First-principles data

At the revPBE level, YScGa₂O₆ [R3, rhombohedral] shows an electron effective mass of 0.38 electron masses.
According to PW91, LaVN2F2 [Imma] has an electron effective mass of 1.91 electron masses.
At the PBE+D3(BJ) level, Sn₃S₄Se₂ [Cm, monoclinic] (remark: doubtful) shows an electron effective mass of 0.34 electron masses.
According to r2SCAN+rVV10, K₄Ag₂SbBi [Amm2, orthorhombic] has an electron effective mass of 0.25 electron masses.
According to PBEsol+D3(BJ), Mg₂Hg₂SeS₃ [Fmm2, orthorhombic] has an electron effective mass of 0.14 electron masses.
At the r2SCAN+D3(BJ) level, HfZrSSe₃ [C2/m, monoclinic] (remark: doubtful) shows an electron effective mass of 0.50 electron masses.
According to DFT-LDA, a 2D sheet of alpha-PbO [P4/nmm, tetragonal] (1 layer) has an electron effective mass of 0.46 electron masses.
According to DFT (PBEsol), Cu₄ICl₃ [P4̄3m, cubic] has an electron effective mass of 0.19 electron masses.
At the r2SCAN+D3(BJ) level, In₃Ga₃Se₂Te₄ [Cm, monoclinic] shows an electron effective mass of 0.25 electron masses.
At the PBE+D4 level, a 2D sheet of Ga₂TeSe [P3̄m1, trigonal] (3 layers) shows an electron effective mass of 0.13 electron masses.
According to DFT (r2SCAN), In6Se5S [Cm] has an electron effective mass of 0.13 electron masses.
At the RPBE level, Al₂TaNbO₈ [Cm, monoclinic] shows an electron effective mass of 1.50 electron masses.